Compound, System, Method, Remark, Result
Co-for-Ni substitution at the Σ5 (310)[001] symmetric tilt grain boundary in NiAl of CsCl type, one solute atom per 0.78 nm², DFT-PBEsol, not checked against measurements, "E_seg,min (from a substitutional site in bulk NiAl, negative if bound) 0.02 eV"
S substituting for Al at the coincidence interface of NiAl(110) with O-terminated α-quartz SiO2(0001), "substituting on the most open Al site, one solute atom per 1.74 nm², matched at 15:8 surface cells, rotated by 30°, SiO2 strained by 2.9% and 0.8%", DFT-r2SCAN, "not checked against measurements; an idealized interface, with no sites tried inside the SiO2; the partner has distorted; a lower, rearranged form isn't counted; the solute relaxes over 1 Å off that site", ΔE_seg from a substitutional site in bulk NiAl (negative = attractive) -2.46 eV